Computed values

Indium diffusion by exchange with a vacancy in cubic zirconium carbide (ZrC) (Fm3̄m, No. 225) (C-site substitutional–vacancy pair, vacancy also on the C site) was studied in RPBE on r2SCAN geometries (remark: not checked against measurements), where its binding energy of the solute–vacancy pair (positive values mean binding) equals 0.09 eV.
the reaction MoCp(CO)2(NO)* → Mo(cyclo[CCHCHCHCH])(CO)2(NO)* + H* on Mo(111) was studied in harmonic transition-state theory on rev-vdW-DF2 (remark: this method missed its lab check on barriers; an adsorbate's ring lies on the surface, and has nearly left its metal; the barrier may be too low, as DFT didn't follow the whole path; it probably has a faster way to split), where its 200 °C forward rate constant, log10(k/s⁻¹) equals 4.9, its 300 °C forward rate constant, log10(k/s⁻¹) equals 6.5 and its 400 °C forward rate constant, log10(k/s⁻¹) equals 7.6.
the surface reaction Al(Me-amd)Cl₂* ⟶ AlCl₂* + Me-amd* on an Al-terminated NiAl(100) slab (Me-amd: N,N'-dimethylacetamidinate) was studied in harmonic transition-state theory on rev-vdW-DF2 (remark: this method missed its lab check on barriers), where its 200 °C forward rate constant, log10(k/s⁻¹) equals 6.0, its 300 °C forward rate constant, log10(k/s⁻¹) equals 7.4, its 400 °C forward rate constant, log10(k/s⁻¹) equals 8.4 and its log10 γ at 300 °C, γ = reaction probability per gas-surface collision equals 0.0.
an O vacancy near the interface of orthorhombic HfO₂(100) on amorphous Al₂O₃ (distance to interface 1 = 4.2 Å, in a-Al₂O₃, Al coordination number 3) was studied in HISS (remark: one site in one model; not converged with the cell's size; a lower structure may be missing; the same calculation in HSE06 missed its lab check), where its effective U for charge state +1 equals -0.18 eV.
AlCl3 adsorbed on Al-terminated Al3Ti(110) precovered with 3.6 N(CH3)2 per nm² (1.4 nm² cell) was studied in r2SCAN+rVV10//rev-vdW-DF2 (remark: the same calculation in rev-vdW-DF2 missed its lab check on clean surfaces), where its adsorbate binding energy (negative = attractive) equals -1.92 eV and its adsorption energy penalty vs. the clean surface (positive = weaker binding) equals 0.22 eV.
Within r2SCAN+rVV10, a free-standing HfO₂ slab (parent phase: monoclinic P21/c, orientation: (1̄11), cation layers: 6) (lutetium doping in the second cation plane, 2 Lu in place of Hf plus 1 O vacancy per 44 Å², bare surfaces) (remark: not checked against measurements; includes a move of the O vacancy to the surface; the k-mesh can miss a band edge; 4f levels left out) is found to have an EA (surface nearest the dopants) of 1.99 eV.
A Co atom (bonded to H, 4 C and Co, and to Rh of the surface) of intact adsorbed dicobalt hexacarbonyl tert-butylacetylene on clean Rh(111) (1.01 nm⁻² coverage) was studied in RPBE ΔSCF on r2SCAN+rVV10 geometries (remark: its lab check passed, but had no case like this; partly dissociated, with a bond stretched by over 18%; its calibration, in a metal, may not carry over; at best metastable, as a reacted form is lower; less sure for a transition metal in a compound), where its Co 2p3/2 core-level binding energy (CLBE, Fermi-level reference, aligned to one measured peak) equals 778.87 eV.
An O atom (of a hydroxyl; neighbours In at 2.05 Å (which has 6 O), In at 2.12 Å (6 O); H at 0.978 Å; 0.98 Å from the defect) at interstitial H (charge +1; as a hydroxyl; nearest metals Ga at 2.3 Å, In at 2.5 Å, Zn at 2.5 Å, In at 2.8 Å and In at 3.4 Å) in amorphous InGaZnO₄ (a-InGaZnO₄) was studied in DFT-r2SCAN (remark: such values missed their lab check; a learned potential made the glass; includes a lasting rearrangement of the glass; the sign means little, as η is near 1), where its ¹⁷O NMR quadrupolar coupling parameter C_Q equals 6.87 MHz and its η (EFG) equals 0.88.